orthorhombic SeTeZn2 (Pmn21, orthorhombic)
functional: SevenNet-0 (machine-learned potential)
volume: 27 A^3/atom

rhombohedral CoNi3Si4 (R3, rhombohedral), biaxially strained by +1.5% in the (0001) plane
functional: DFT-PBE
unit cell dimension a: 6.456 Å
length of lattice vector c: 7.622 Å
density: 6.290 g/cc
mean nearest-neighbour (NN) spacing: 2.365 Å
distance from nickel to the closest atom in its first coordination shell: 2.385 Å
maximum distance from Ni to its first-shell neighbors: 2.808 Å